compound & space group & system & method & remark & result \\
\hline
orthorhombic HFeSe$_{2}$ & Pnnm & +2.4% biaxial strain in the (001) plane, other dimensions held & PW91 & doubtful & electronic DOS in a window of about ±0.2 eV centered on the Fermi energy 0.555 states/eV per atom; near-E$_{F}$ spin polarization -30.10 % \\
cubic Sn$_{4}$Pt$_{3}$PdTi$_{4}$ & P-43m & - & DFT (r2SCAN) & - & atomic volume 19.8 A^3/atom \\
monoclinic HfSiC$_{2}$ & Pm & - & PET-MAD-S 1.6 (machine-learned potential) & - & bulk modulus B$_{0}$ 175 GPa \\
tetragonal GeTiO$_{3}$ & P4mm & - & rev-vdW-DF2 & doubtful & average electron effective mass 1.21 m_e \\
orthorhombic VTa$_{3}$Se$_{10}$ & Amm2 & - & DFT (r2SCAN) & - & calculated minimum vertical band gap 0.463 eV \\
hexagonal VHfS$_{4}$ & P-6m2 & - & PBE+D3(BJ) & - & calculated density 5.227 g/cm^3; mean nearest-neighbour (NN) spacing 2.456 Å; a-axis lattice constant 3.341 Å; lattice parameter c 11.76 Å; mean distance between the hafnium site and the 6 closest atoms 2.510 Å \\
hexagonal ordered GaSe$_{0.5}$S$_{0.5}$ & P-6m2 & - & HSE06@PBE & - & calculated energy band gap 1.82 eV \\
trigonal ordered Ga$_{0.625}$Al$_{0.375}$Se & P3m1 & +2% biaxial strain in the (0001) plane & HSE06@PBE & - & calculated minimum vertical band gap 1.561 eV \\
TiMoCo3Al3 & R-3m & - & DFT (r2SCAN) & - & calculated density 6.193 g/cm^3; mean nearest-neighbour (NN) spacing 2.613 Å; a-axis lattice constant 5.462 Å; lattice parameter c 12.50 Å; mean distance between the molybdenum site and the 12 closest atoms 2.672 Å \\
Au3InGa2C3 & P-62m & - & DFT-PBE & doubtful: it includes the strain energy of another functional's geometry & heat of formation 0.58 eV/atom \\
tetragonal TiLaO$_{2}$S & P4/mmm & - & DFT-PBE & - & atomic volume 15.4 A^3/atom \\
trigonal AlGaInN$_{3}$ & P3m1 & - & DFT-PBEsol & without LO-TO splitting & top zone-centre optical mode 757 cm-1 \\